At the r2SCAN meta-GGA level, a Si vacancy with added 2 H near the interface of pseudomorphic Si0.5Ge0.5 on Si(001) (depth in Si = 3.4 Å, relative to interface 1) (remark: one site in one model; not checked against measurements) shows a passivation reaction energy (negative if exothermic) exchanging atoms with H2 molecules (Fermi level at mid-gap of Si0.5Ge0.5) of -1.28 eV.